DFT results

According to PBEsol, In2Al5Ga3Sb10 (space group Pm) has an E_mix (ref. InGa₄Sb₅ and InAl₄Sb₅, both R3m) of 2.889 meV/atom.